Compound	System	Method	Remark	Monolayer thickness (from the uncoated surface's top atom to the molecules', not counting H) [Å]
clean β-Mo2N(001)	ordered monolayer of the thiol C8H18S (R-SH → RS* + ½ H2, R = octyl), molecular coverage 5.54 nm⁻², 1 per periodic cell	rev-vdW-DF2	this kind of calculation missed its lab check; r2SCAN+rVV10's magnetism here may be an artefact	11.2
unpassivated (110) face of rutile-structured TiO2	ordered monolayer of the carboxylic acid C19H38O2 (R-COOH → RCOO* + H*, R = octadecyl, H* on a surface anion), molecular coverage 5.23 nm⁻², 2 per periodic cell	rev-vdW-DF2	this kind of calculation missed its lab check; sensitive to the slab's thickness; not every molecule is bonded to the surface; protons moved, so the layer isn't quite the equation's product	22.9
adsorbate-free Ir(111) surface	ordered monolayer of the phosphonic acid C6H2F5O3P (R-PO(OH)2 → RPO3H* + ½ H2, R = pentafluorophenyl), molecular coverage 2.62 nm⁻², 1 per periodic cell	rev-vdW-DF2	this kind of calculation missed its lab check	8.5
adsorbate-free Ta(110) surface	ordered monolayer of the sulfonic acid C6H6O3S (R-SO3H → RSO3* + ½ H2, R = phenyl), molecular coverage 3.72 nm⁻², 2 per periodic cell	rev-vdW-DF2	this kind of calculation missed its lab check; a ring has leant over, and binds through its carbons	4.9
adsorbate-free Rh(111) surface	ordered monolayer of the carboxylic acid C13H23F3O2 (R-COOH → RCOO* + ½ H2, R = 12,12,12-trifluorododecyl), molecular coverage 4.02 nm⁻², 1 per periodic cell	rev-vdW-DF2	this kind of calculation missed its lab check	15.1
bare tetragonal SrTiO3(001), TiO2-ended	ordered monolayer of the amine C18H39N (R-NH2 → RNH2*, R = octadecyl), molecular coverage 4.95 nm⁻², 3 per periodic cell	rev-vdW-DF2	this kind of calculation missed its lab check	21.6
adsorbate-free Nb(110) surface	ordered monolayer of the amine C12H27N (R-NH2 → RNH2*, R = dodecyl), molecular coverage 4.34 nm⁻², 1 per periodic cell	rev-vdW-DF2	this kind of calculation missed its lab check	15.0
bare (100)-oriented TiN surface	ordered monolayer of the alcohol C10H5F17O (R-OH → RO* + ½ H2, R = 1H,1H,2H,2H-perfluorodecyl), molecular coverage 3.2 nm⁻², 2 per periodic cell	rev-vdW-DF2	this kind of calculation missed its lab check	13.2
bare (110)-oriented RuAl surface	ordered monolayer of the thiol C11H22S (R-SH → RS* + ½ H2, R = undec-10-enyl), molecular coverage 5.32 nm⁻², 2 per periodic cell	rev-vdW-DF2	this kind of calculation missed its lab check; r2SCAN+rVV10's magnetism here may be an artefact	14.7
bare (110)-oriented NiAl surface	ordered monolayer of the carboxylic acid C12H24O2 (R-COOH → RCOO* + ½ H2, R = undecyl), molecular coverage 4.33 nm⁻², 1 per periodic cell	rev-vdW-DF2	this kind of calculation missed its lab check	13.9
bare w-ZnO(10-10)	ordered monolayer of the sulfonic acid C8H18O3S (R-SO3H → RSO3* + H*, R = octyl, H* on a surface anion), molecular coverage 2.98 nm⁻², 1 per periodic cell	rev-vdW-DF2	this kind of calculation missed its lab check	8.7
hydroxylated monoclinic ZrO2 (-111) with a bridging OH coverage of 4.5 per nm²	ordered monolayer of the silanetriol C12H28O3Si (O-H* + R-Si(OH)3 → O-Si(OH)2R* + H2O, R = dodecyl), molecular coverage 2.25 nm⁻², 1 per periodic cell	rev-vdW-DF2	this kind of calculation missed its lab check; the silanes aren't cross-linked; protons moved, so the layer isn't quite the equation's product; includes a rearrangement of the surface	7.9
clean β-Ga2O3(010)	ordered monolayer of the thiol C12H26S (R-SH → RS* + H*, R = dodecyl, H* on a surface anion), molecular coverage 4.37 nm⁻², 3 per periodic cell	rev-vdW-DF2	this kind of calculation missed its lab check; includes a rearrangement of the surface	13.8
pristine α-Al2O3(1-102)	ordered monolayer of the amine C10H6F17N (R-NH2 → RNH2*, R = 1H,1H,2H,2H-perfluorodecyl), molecular coverage 2.05 nm⁻², 1 per periodic cell	rev-vdW-DF2	this kind of calculation missed its lab check	9.4